DFT results

* GaTe (gallium(II) telluride), 2D slab, isotropic in-plane strain of +3%: r2SCAN ionization potential 5.4 eV
* As2Te3, sheet: PBEsol ionization potential 4.7 eV